HSE06 hybrid DFT run on Zn5S2SeTe2 (Cm), (010) surface, 4.0 Å film finished: average nearest-neighbour interatomic distance = 2.345 Å, extent of the slab's atomic coordinates along the surface normal = 2.944 Å, shortest interatomic contact = 2.258 Å
r2SCAN meta-GGA run on CaMgAu2 (R-3m), (11-20) surface, 11.6 Å film finished: E_vac − E_F = 3.6 eV
DFT (PBEsol) run on HfTaC2 (R-3m) finished: mean density of states in a window of roughly ±0.4 eV centred on E_F = 0.268 states/eV per atom
HSE03 run on PtNi2CuAl4 (P4mm), (110) surface, 10.3 Å film finished: E_vac − E_F = 4.8 eV
r2SCAN+rVV10 run on thallium(III) oxychloride, Br atom occupying a Cl lattice site (Br_Cl) in a sheet, 1 in 8 finished: substitution energy E_sub = 0.2 eV
HISS+SOC run on HfPt2S6 (No. 148), 2D form, 2 layers finished: calculated E_g = 2.7 eV
DFT (PBEsol) run on BiCoLa3 (No. 166) finished: mean density of states in a window of roughly ±0.4 eV centred on E_F = 0.893 states/eV per atom
HSE06 hybrid DFT run on Co3Cu3Ni5 (No. 8) finished: magnetic moment = 0.9 Bohr magnetons per atom
MS-B86bl run on MgIn2SnO6 (R3), neutral Mg-on-Sn antisite, 40-atom cell finished: calculated width of the largest electronic gap close to E_F = 2.098 eV, calculated E_LUMO − E_HOMO = 0.041 eV
HSE12s run on Ba6CaMg (I4/mmm), (100) surface, 6.4 Å film finished: calculated E_g = 0.0 eV
r2SCAN meta-GGA run on InSnBr3 (R-3), (10-10) surface, 4.5 Å film finished: conduction band minimum below the vacuum level = 2.8 eV
TASK run on InGa5P3As3 (Pmm2) finished: calculated width of the largest electronic gap close to E_F = 1.936 eV, calculated E_LUMO − E_HOMO = 1.936 eV
r2SCAN meta-GGA run on Fe3GaGe2 (P6/mmm), neutral Fe vacancy, 36-atom cell, from the pure elements finished: E_f = 1.3 eV
OFR2 run on Bi2BrS4Sc (No. 12), neutral Bi vacancy (V_Bi), 48-atom cell (remark: doubtful: differences from other cells or methods may come from unequal k-meshes, smearings or other settings) finished: largest local magnetic moment (spin contribution) = 0.237 Bohr magnetons
DFT-LDA run on hexagonal LiO (P63/mmc), Be substituting for Li (site 2 of 2), 1 in 16 (remark: doubtful: it includes the strain energy of another functional's geometry) finished: substitution energy E_sub = -0.9 eV
optB88-vdW run on I2NbSSe (No. 2), 2D form, 2 layers finished: directionally averaged hole effective mass (harmonic mean) = 1.433 m0